First-principles data

| Crystal | Case | Method | Remark | d_min(Ru_ads-Mo_surf) [Å] |
|---|---|---|---|---|
| Ru(EtCp)2 adsorbed on bare Mo(110) | adsorbed as the whole molecule, 0.89 per square nanometre | rev-vdW-DF2 | partly dissociated, with a bond stretched by over 18% | 2.66 |